DFT results

[HSE06] 4H-silicon carbide, substitutional W on the C site (W_C), 4H, neutral W_C(h), relaxed off-center, W_i–V_C-like (remark: from a small supercell, whose images affect the defect strongly): on-site force constant of W (softest direction) = 22.9 eV/Å², on-site force constant of W (intermediate direction) = 36.6 eV/Å², on-site force constant of W (stiffest direction) = 43.4 eV/Å²
[PBEsol] zinc-blende AlP (F-43m), W on Al's site, charge +1, 2 unpaired electrons: on-site force constant of W (in any direction) = 19.1 eV/Å²
[r2SCAN] C (Fd-3m), W on C's site, neutral, 2 unpaired electrons: on-site force constant of W (in any direction) = 51.8 eV/Å²
[HSE06] zinc-blende gallium arsenide, substitutional W on the Ga site (W_Ga), charge state +1, 2 unpaired electrons: on-site force constant of W (in any direction) = 17.1 eV/Å²
[r2SCAN] ZnInGaO4 (R3m), W on Ga's site, ordered model, charge +3: on-site force constant of W (softest direction) = 39.8 eV/Å², on-site force constant of W (intermediate direction) = 56.1 eV/Å², on-site force constant of W (stiffest direction) = 56.1 eV/Å²
[PBEsol] zinc-blende GeSi (F4̄3m), substitutional W on the Ge site (W_Ge), ordered structure, neutral charge state, 2 unpaired electrons (remark: from a small supercell, whose images affect the defect strongly): on-site force constant of W (in any direction) = 16.4 eV/Å²
[PBEsol] zinc-blende AlAs (F-43m), W on Al's site, charge +1, 2 unpaired electrons: on-site force constant of W (in any direction) = 16.8 eV/Å²
[r2SCAN] cubic gallium phosphide, substitutional W on the Ga site (W_Ga), charge state -1: on-site force constant of W (in any direction) = 23.0 eV/Å²